Simulation summary

- Al2ZnCuIr2Zr3 (Amm2, orthorhombic): r²SCAN states at Fermi level with spin-orbit coupling 0.42 per eV per atom, cohesive energy with spin-orbit coupling 5.44 eV/atom
- Zr2V2GeSi (P4mm): r²SCAN log moment slope with log volume 12.8, hydrostatic bulk modulus 143 GPa